1. Hf1 O6 Pb2 Ti1 (P4mm): PW91 harmonic mean of the directional hole effective masses 0.514 m_0
2. Ge1 Hf4 O16 Si1 Sn2 (P-4m2), ε_[100] = -1%, uniaxial: PBEsol (remark: doubtful: the cells may differ in a second way, such as a distortion that only some of them made, so their differences needn't come from the stated change) cell volume per atom 12.1 Å³ per atom
3. Al1 Li3 (I4/mmm): PBEsol cell volume per atom 16.9 Å³ per atom
4. Li7 O6 Ta1 (R3), uniaxial strain ∥ [1-100]: +1.5%, transverse dimensions constant: PBE harmonic mean of the directional hole effective masses 1.171 m_0
5. stibiocolumbite (SbNbO4), (001) biaxial strain, ε = -1%: r2SCAN lowest optical phonon frequency at Γ (imaginary shown as negative) 50.20 1/cm, mean clamped-ion dielectric constant 5.732, mean long-wavelength refractive index 2.394 [expt.: unstrained SbNbO4 (stibiocolumbite, Pna21): refractive index 2.44 (at 589 nm, middle principal value)]
6. O3 Sr1 Ti1 (Amm2), ε_[001] = +1.5%, uniaxial: rigid-ion Morse (force field) (remark: doubtful) energy relative to the unstrained structure 2.066 meV/atom, uniaxial stress (tension positive) 3.636 GPa
7. Ag1 I4 La1 (Pmc21): PET-MAD-S 1.6 (machine-learned potential) cell volume per atom 39.6 Å³ per atom
8. C4 Mo3 Ta1 (Cmmm), lattice parameters set to TaNb3C4 values: PBEsol average DOS within approximately ±0.2 eV of the Fermi level 0.600 states/eV per atom
9. Cd2 Se1 Te1 (P3m1), (0001) biaxial strain, ε = -3%: bond-order (force field) energy relative to the unstrained structure 12.53 meV/atom, mean biaxial stress (tension positive) -2.341 GPa
10. Fe3 O12 Sr1 V4 (C2/m): PBE+U formation energy per atom -2.28 eV per atom
11. LiAlPI (P63mc), -1% biaxial strain in the (0001) plane: PBE+D3 (remark: doubtful) average DOS within approximately ±0.2 eV of the Fermi level 0.151 states/eV per atom
12. Cr4 Fe1 S8 Zn1 (F-43m): MACE-MPA-0 (machine-learned potential) (remark: not the ground state) formation energy per atom -0.64 eV per atom
13. Cd1 N1 Se3 (C2/m), lattice parameters set to ZnNSe3 values: LDA average DOS within approximately ±0.2 eV of the Fermi level 0.296 states/eV per atom
14. Ni1 P1 S3, freestanding sheet: optB88-vdW (remark: doubtful) vacuum work function 5.13 eV
15. Hf2N2O (Cmc21): PBEsol (remark: doubtful) density 6.761 g cm⁻³, mean nearest-neighbor separation 1.966 Å, b lattice parameter 6.263 Å, lattice parameter c 5.793 Å, ⟨dNN⟩ (Hf site, 4-fold coordination) 2.007 Å
16. Ru, (0001) biaxial strain, ε = -0.5%: PBEsol a 2.675 Å, lattice parameter c 4.261 Å, density 12.72 g cm⁻³, mean nearest-neighbor separation 2.631 Å, minimum first-shell distance around Ru 2.631 Å, maximum distance from Ru to its first-shell neighbors 2.675 Å [expt.: unstrained Ru (hcp, P63/mmc): a = 2.71, c = 4.28 Å (298 K); unstrained Ru (hexagonal, P63/mmc): density 12.1 g/cm³ (293 K)]